According to ωB97M-V//ωB97X-D3(BJ), the gas-phase dissociation TeO2Cl2⁻ → TeOCl2⁻ + O (remark: not checked against measurements; unsure, as CCSD(T) disagrees) has a dissociation energy (T = 0 K) of 2.66 eV.
At the harmonic transition-state theory on RPBE//rev-vdW-DF2 level, the O-transfer step from adsorbed CHCHCHCO to the Cu(111) surface, CHCHCHCO* → CHCHCHC* + O* shows a decadic logarithm of the forward rate coefficient in s⁻¹ at 200 °C of -4.5, a decadic logarithm of the forward rate coefficient in s⁻¹ at 300 °C of -1.4, a decadic logarithm of the forward rate coefficient in s⁻¹ at 400 °C of 0.7 and a log10(k_rev/s⁻¹) at 300 °C, per site at unit coverages of 5.7.
According to r2SCAN+rVV10, one Kr atom in non-crystalline HfSiO4 (saddle point at the diffusion bottleneck in one simulation cell, ring of 3 Hf + 4 Si + 7 O, center 1.6 Å from the nearest unperturbed host atom, closest contact d(Kr–O) = 2.69 Å) (remark: a learned potential made the glass) has an atoms-in-molecules (AIM) charge on krypton of 0.04 e, a largest single-atom displacement of the glass network of 1.14 Å and a glass-network distortion energy ΔE_dist of 1.83 eV.
At the rev-vdW-DF2//r2SCAN+rVV10 level, AlCl3 on the 2×1 reconstructed Si(100) surface terminated by one F per dimer atom (molecular adsorbate, areal density 0.85 nm⁻²) (remark: not checked against measurements; counts from the monomer, though the vapour can be largely dimers; at best metastable, as a reacted form is lower in r2SCAN+rVV10) shows an energy of adsorption, negative when adsorption is favorable of -0.86 eV.
At the harmonic transition-state theory on RPBE//rev-vdW-DF2 level, the reaction CH3OH* → CH2OH* + H* on Mo(110) precovered with 7.1 F per nm² (1.12 nm² cell) (remark: the barrier may be too high, as the path starts above the reactants' lowest state; the layer rearranges into a higher form than its reference, and a lower one may exist) shows a decadic logarithm of the forward rate coefficient in s⁻¹ at 200 °C of 2.3, a decadic logarithm of the forward rate coefficient in s⁻¹ at 300 °C of 4.1 and a decadic logarithm of the forward rate coefficient in s⁻¹ at 400 °C of 5.4.
At the DD-PBE0 on HSE06 geometries level, interstitial C in α-Al2O3 (R-3c) (charge +3, spin 1/2, about C1 symmetry, nucleus: O with 4 Al at 1.85 to 2.01 Å, 2.49 Å from the atom with the most spin) (remark: a lower, rearranged state exists) shows a ¹⁷O hyperfine coupling (A_xx + A_yy + A_zz)/3 of -15.3 MHz, a ¹⁷O anisotropic HFCC A_aniso (A∥ = A_iso + 2A_aniso) of -5.81 MHz, a ¹⁷O NQCC of 2.40 MHz and a Voronoi spin population of the atom of 0.033 electrons.
At the ωB97M-V/SMD//B3LYP-D4 with no outer waters level, [Ti(H2NSO3)(OH)3(H2O)2] in aqueous solution (distorted octahedral, singlet, ligand bound by 1 amide N; ligand, in any protonation state: sulfamate) shows a Wiberg bond order from Ti to the ligand's amide N of 0.19, a lowest Ti–OH Wiberg bond index of 1.00, a highest Wiberg bond index (WBI) between Ti and a hydroxide ligand of 1.09, a smallest Ti–O(water) Wiberg bond index (WBI) of 0.28 and a largest Wiberg index between titanium and any aqua ligand of 0.29.
At the LAK on r2SCAN geometries level, a Zn atom (bonded to 4 O at 1.90 to 2.02 Å) in amorphous InGaZnO4 of low density (4.75 g/cm³) (defect-free, quenched sample 2) (remark: such values missed their lab check; a learned potential made the glass) shows a C_Q (e²qQ/h) of ⁶⁷Zn of 22.4 MHz.
At the PBE0-D3(BJ) level, gaseous GaBr2 shows a dipole moment of 1.49 D, a HOMO energy level of -6.88 eV, a calculated ΔE_HOMO-LUMO of 2.73 eV, a ZPVE of 3.8 kJ/mol, a standard molar entropy at 298 K of 324 J/(mol K) and a wavenumber of the strongest IR-active mode in the harmonic approximation of 308 1/cm.
At the r²SCAN level, GaAs (F-43m, cubic) (compressed along the [111] axis, cell otherwise free to relax) (remark: past the first instability in r2SCAN) shows a true compressive stress at 20% compression of 25.0 GPa, a true compressive stress at 22% compression of 24.6 GPa and a true compressive stress at 24% compression of 21.5 GPa.
According to ωB97M-V//PBE0-D3(BJ), the gas-phase reaction GaMe2(NMe2) → GaHMe2 + MeN=CH2 (remark: not checked against measurements) has a 298 K reaction enthalpy of 142.1 kJ/mol, a reaction Gibbs energy, Δ_rG, at T = 298 K and p = 1 bar of 91 kJ/mol, a reaction Gibbs energy, Δ_rG, at T = 500 K and p = 1 bar of 56 kJ/mol and a reaction Gibbs energy, Δ_rG, at T = 700 K and p = 1 bar of 21 kJ/mol.
According to DD-PBE0 on r2SCAN geometries, an excess Ge atom in non-crystalline SiO2 (charge state +2, E_F at midgap, averaged over the lowest-energy site of each cell) (remark: not checked against measurements; a learned potential made the glass) has a dissolution energy with respect to a free Ge atom of -0.94 eV.
According to r2SCAN+rVV10, the band of the O-H stretch of hydrogen-bonded OH bonded to Si (mixed with the N-H stretch of hydrogen-bonded NH bonded to two Si; the lower in wavenumber of 2 such; one mode per cell) on amorphous Si2N2O surface carrying 1.7 × 10¹⁴ NH2, 3.4 × 10¹⁴ OH and 3.4 × 10¹⁴ NH per cm² (supercell cross-section 1.2 nm²) (remark: one small patch, and a learned potential made the glass) has a d_avg of the bonds involved in the stretching mode of 0.973 Å, a Cartesian harmonic force constant k coupling the two atoms along their bond of 43.7 eV/Å², a band composition (share of the assigned motion) of 66 % and a hydrogen-bonding distance r(H···N) of 2.07 Å.
According to r2SCAN-D4/SMD//B3LYP-D4 with no outer waters and a literature proton hydration energy, the aqueous equilibrium [Ni(HSO4)(H2O)5]⁺ ⇌ [Ni(SO4)(H2O)5] + H⁺ (ligand, in any protonation state: sulfate) (remark: the same calculation in ωB97M-V/SMD missed its lab check; the method's mean absolute error on like measurements is 4.0 log units) has a pKa value at 25 °C of -2.4.
According to harmonic transition-state theory on RPBE//rev-vdW-DF2, the reaction of adsorbed TaBr with adsorbed H to give adsorbed Ta and adsorbed HBr on the Si-terminated (10-12) surface of TaSi2 (remark: the saddle is mainly another motion than the bond's breaking) has a log10 k_fwd (s⁻¹ per site, unit coverages) at 200 °C of -14.2, a log10 k_fwd (s⁻¹ per site, unit coverages) at 300 °C of -9.2, a log10 k_fwd (s⁻¹ per site, unit coverages) at 400 °C of -5.6 and a log10(k_rev/s⁻¹) at 300 °C, per site at unit coverages of 13.1.
At the r2SCAN+rVV10 level, an O atom (in C2H5O3Zn; bonded to O and Zn) of the adsorbed product of the step O-ZnEt* + O3 → O-Zn(OOOEt)* (earlier: ZnEt2 binds at O-H and loses Et as C2H6) on ZnO(0001) (wurtzite, hydroxylated, 5.6 bridging OH/nm²) (adsorption density 0.92 nm⁻²) (remark: the slab has an unscreened polarization field; the product may have lower forms) shows a d(O–O) of 1.42 Å, a length of the O–Zn bond of 1.86 Å and a height above the topmost non-hydrogen atom of the adsorbate-free surface of 3.2 Å.
According to HSE, C on O's site next to interstitial H in alpha-quartz SiO2 (P3221) (net spin 1 μB at charge 0 and 0 μB at charge -1) (remark: such values missed their lab check) has an E_rel (q = 0, from the q = -1 geometry) of 1.18 eV, a S_HR in charge state 0, from the geometry of charge state -1 of 20, an effective harmonic phonon energy of the q = 0 potential energy curve in the 0/-1 configuration coordinate diagram of 50 meV, an E_rel (q = -1, from the q = 0 geometry) of 1.17 eV, a S_HR in charge state -1, from the geometry of charge state 0 of 19 and an effective harmonic phonon energy of the q = -1 potential energy curve in the 0/-1 configuration coordinate diagram of 52 meV.
At the HSE level, N_O in amorphous In-Ga-Zn-O (In:Ga:Zn = 2:1:3) (O site with Zn–O = 1.89 Å and In–O = 2.05, 2.12 Å before defect formation) (remark: a learned potential made the glass; not checked against measurements, and a related check on crystals missed; one site in one model) shows an energy of reaction of ½N2 with the oxygen vacancy of charge 0 to give a filled site of charge -1 (Fermi level at the bottom of the conduction band, negative if energetically favourable) of 1.50 eV and an energy of reaction of ½N2 with the oxygen vacancy of charge +2 to give a filled site of charge -1 (Fermi level at the bottom of the conduction band, negative if energetically favourable) of 1.84 eV.
At the optB88-vdW//rev-vdW-DF2 level, the reaction Ru(Me-amd)2* + H* → Ru(Me-amd)* + HMe-amd* on Al-terminated RuAl(100) (HMe-amd: N,N'-dimethylacetamidine, Me-amd: N,N'-dimethylacetamidinate) (remark: this method puts whole depositions too far uphill) shows a surface reaction energy ΔE, each adsorbate in its own cell of 0.60 eV.
At the GGA-PBEsol level, Cl_1 on Al(111) (remark: not checked against measurements) shows a ΔE_ads from the free atom (negative = exothermic) of -3.726 eV.
According to RPBE, a single Ir adatom on Ru(0001), with a quarter layer of O in hcp hollows (2×2) (surface reaction allowed) (remark: the same calculation in r2SCAN+rVV10 missed its lab check; it reacts with the surface, and a lower structure may well be missing) has a binding energy relative to the free atom (positive = bound) of 4.19 eV.
According to r2SCAN + Boltzmann transport with a constant mean free path, La2PI2 (P-3m1, trigonal) (r2SCAN-optimized geometry) (remark: this method missed its lab check; without dispersion, so weakly bound layers or chains may lie too far apart; so anisotropic that a polycrystal's value can lie far from the mean; numerically unsure, as it hardly conducts in one direction) has an effective carrier density derived from the magnitude of the averaged Hall coefficient at 295 K of 0.892 ×10²² cm⁻³.
At the HSE level, a defect pair of a fluorine vacancy and a chlorine substitutional on fluorine in fluorite CaF2 (in the energetically most favorable arrangement on its migration route) (remark: not checked against measurements) shows a minimum principal component of the elastic dipole tensor, charge state +1, Fermi level at the valence band maximum (positive for expansion) of 6.0 eV, an elastic dipole tensor, middle principal component, q = +1, E_F at VBM, positive if the defect expands the lattice of 6.4 eV and a highest principal component of the elastic dipole tensor, P_max (charge state +1, Fermi level at the valence band maximum, positive for expansion of the host) of 13.2 eV.
At the r2SCAN+rVV10 level, one Al atom on free-standing pristine monolayer h-BN, at 6% biaxial tension (at the transition state for passing through) shows an out-of-plane distance from the center plane of the sheet of 1.35 Å, a Bader partial charge of aluminum of 1.62 e, a μ_Al (Hirshfeld) of 0.66 μB, a total spin moment of the cell of 1 μB, a closest Al–N distance of 1.89 Å and an E_def of the sheet of 8.37 eV.